Within HISS, Nb₂BP (P6₃/mmc) is found to have a density of states within about 0.2 eV of the Fermi level of 0.209 states/eV per atom, a shear modulus (Hill average) of 165.5 GPa, a Young's modulus (Hill average) of 402.6 GPa, an elastic constant C11 of 393.0 GPa, an elastic constant C12 of 131.6 GPa and an elastic constant C13 of 157.8 GPa.
Within HSE06, Na3Li5S4 (Pm) is found to have a calculated band gap of 3.9 eV.